Computed values

At the HSE level, a thin (101)-oriented layer of AuFe2Zr3 (film thickness ~9 Å, plane indexed on the ordered lattice) shows a N(E) within ~0.2 eV of EF of 0.639 states/eV per atom.
At the PET-OMat-S (machine-learned potential) level, the (110) face of Zn5Ir4 in #139 (thickness t = 11.2 Å) shows a specific surface energy of 2.0 J/m².
According to r2SCAN+D3(BJ), Sr substituting for Ca in Ca2MoO5 in C2 (1 in 8) has a theoretical largest energy gap near the Fermi level of 3.287 eV and a theoretical E_gap (HOMO-LUMO) of 3.287 eV.
According to PET-OMAD-S (machine-learned potential), Sn2ZnCdRb4 in #12 has a Voigt–Reuss–Hill shear modulus of 7.55 GPa, a Hill-averaged Young's modulus of 19.02 GPa and a Poisson's ratio νH in the Hill approximation of 0.260.
According to HISS+SOC, a free-standing 2D crystal of Sb2Te5 in #12 (2 layers thick) has a theoretical smallest valence-to-conduction band gap at the same k-point of 1.067 eV.
At the DFT-LDA level, OsCr3S4 in #2 (remark: doubtful: it includes the strain energy of another functional's geometry) shows a formation energy of -0.6 eV/atom.
According to GGA-PBEsol, Ni4Pt3 in #166 has a net magnetization of 0.4 μB/atom.
At the HSE level, the C_B defect in Ga2BAs2Sb in #8 (site fraction 1/5) (remark: doubtful: it includes the strain energy of another functional's geometry) shows a substitution energy E_sub of 3.1 eV.